Task: estimate the transition-state theory on rev-vdW-DF2//r2SCAN+rVV10 (no better than guessing on published processes) result for the initial uptake of bis(cyclopentadienyl)cobalt after the inhibitor (dimethylamino)trimethylsilane (100 Pa; a layer with a one-molecule gap in each cell wherever it stays) on bare Co(0001) versus amorphous SiO2 with 4.1 OH per nm² (precursor at 10 Pa) (remark: this method missed its lab check on sticking probabilities; first steps on ideal surfaces, not a film's selectivity; one patch of a glass that a learned potential made; the slab has a lower form; this approach missed its lab check on selectivity; uptake on Co(0001) may be too high; uptake on SiO2 may be too high).
Answer: log10 of the uptake rate on Co(0001) over that on SiO2 (150 °C) 17.0 and log10 of the uptake rate on Co(0001) over that on SiO2 (250 °C) 14.8